## diamond cubic elemental silicon, interstitial vanadium, net spin moment: 4 μB for charge +1, 5 μB for charge 0
HISS results
remark: the spin is unsure; this level is far from its measurements; such values missed their lab check
vertical photoionisation energy for electron release from charge state 0: 0.08 eV
vertical emission energy for radiative hole capture at charge state 0: 1.34 eV
vertical photoionization energy for hole emission from charge state +1: 1.42 eV

## wurtzite gallium(III) nitride (P6_3mc), substitutional As impurity at the Ga site, net spin moment: 0 μB for charge +2, 1 μB for charge +1
HISS results
remark: one charge is never the lowest (negative U); such values missed their lab check
vertical photoionisation energy for electron release from charge state +1: 2.47 eV
vertical emission energy for radiative hole capture at charge state +1: 1.59 eV

## alpha-Al2O3 (R-3c), P on Al's site, net spin 0 μB at charge 0 and 1 μB at charge -1
DD-r²SCAN results
remark: such values missed their lab check
vertical photoionisation energy for electron release from charge state -1: 5.67 eV
vertical emission energy for radiative hole capture at charge state -1: 4.48 eV

## hexagonal lanthanum(III) oxide (P-3m1), substitutional Y impurity at the La site, net spin moment: 1 μB for charge +1, 0 μB for charge 0
DD-r²SCAN results
remark: the host also self-traps holes; such values missed their lab check
vertical photoionization energy for hole emission from charge state +1: 2.06 eV

## beta-Si3N4 (P63/m), Sb on N's site, on the N site with 3 Si neighbours at a mean 1.74 Å, net spin 1 μB at charge -1 and 0 μB at charge -2, in a metastable form at charge -2
HISS results
remark: it has rearranged away from the named sites; one charge is never the lowest (negative U); such values missed their lab check
vertical photoionisation energy for electron release from charge state -2: 3.14 eV
vertical emission energy for radiative hole capture at charge state -2: 3.48 eV

## monoclinic hafnium dioxide (P2_1/c), interstitial H, net magnetization 0 μB (q = +1), 1 μB (q = 0), metastable geometry for q = 0
r²SCAN results
remark: one charge is never the lowest (negative U); one charge would lose its carrier to a band; such energies were too low in their lab check
vertical photoionisation energy for electron release from charge state 0: 0.76 eV

## low quartz (silicon dioxide), substitutional Ge impurity at the Si site, net spin moment: 0 μB for charge 0, 1 μB for charge -1
HSE06 results
remark: the same atoms are lower as another defect; such energies were too low in their lab check
vertical photoionisation energy for electron release from charge state -1: 3.38 eV
vertical emission energy for radiative hole capture at charge state -1: 4.45 eV

## germanium-I, pair made of substitutional C and interstitial H, net magnetization 1 μB (q = 0), 0 μB (q = -1), metastable geometry for q = -1
HISS results
remark: such values missed their lab check
vertical photoionisation energy for electron release from charge state -1: 0.55 eV
vertical emission energy for radiative hole capture at charge state -1: 0.51 eV
vertical photoionization energy for hole emission from charge state 0: 1.04 eV

## wurtzite zinc(II) oxide (P6_3mc), interstitial N, net spin moment: 2 μB for charge +1, 1 μB for charge 0
DD-r²SCAN results
remark: such values missed their lab check
vertical photoionisation energy for electron release from charge state 0: 2.06 eV
vertical emission energy for radiative hole capture at charge state 0: 1.29 eV

## beta-Ga2O3 (C2/m), Pt on Ga's site, on the Ga site with 6 O neighbours at a mean 2.00 Å, net spin 1 μB at charge 0 and 0 μB at charge -1
r²SCAN results
remark: one charge would lose its carrier to a band; such energies were too low in their lab check
vertical photoionisation energy for electron release from charge state -1: 1.12 eV

## 4H-carborundum (P6_3mc), C vacancy, C(k) site, total magnetization 0 μ_B (q = 0) and 1 μ_B (q = -1)
HISS results
remark: one charge is never the lowest (negative U); such values missed their lab check
vertical photoionisation energy for electron release from charge state -1: 1.29 eV
vertical emission energy for radiative hole capture at charge state -1: 2.39 eV

## monoclinic zirconium oxide, substitutional Hg impurity at the Zr site, net magnetization 0 μB (q = 0), 1 μB (q = -1), metastable geometry for q = 0
DD-r²SCAN results
remark: a lower electronic state was found; one charge is never the lowest (negative U); the host also self-traps holes; such values missed their lab check
vertical photoionization energy for hole emission from charge state 0: 2.41 eV

## zinc-blende indium(III) phosphide (F-43m), P vacancy, net spin moment: 0 μB for charge +1, 1 μB for charge 0
HSE06 results
remark: one charge is never the lowest (negative U); such energies were too low in their lab check
vertical photoionisation energy for electron release from charge state 0: 0.48 eV
vertical emission energy for radiative hole capture at charge state 0: 0.87 eV

## InGaZnO4 (P2/m), Sb on Ga's site, with its cations ordered, net spin 1 μB at charge +1 and 0 μB at charge 0
r²SCAN results
remark: one charge is never the lowest (negative U); such energies were too low in their lab check
vertical photoionisation energy for electron release from charge state 0: 1.22 eV
vertical emission energy for radiative hole capture at charge state 0: 0.58 eV

## sinoite (disilicon dinitride oxide), O vacancy, net spin moment: 1 μB for charge -1, 0 μB for charge -2
HISS results
remark: a lower electronic state was found; such values missed their lab check
vertical photoionisation energy for electron release from charge state -2: 2.27 eV
vertical emission energy for radiative hole capture at charge state -2: 5.16 eV

## C-type yttrium(III) oxide, O vacancy, net spin moment: 0 μB for charge 0, 1 μB for charge -1
HISS results
remark: such values missed their lab check
vertical photoionisation energy for electron release from charge state -1: 1.19 eV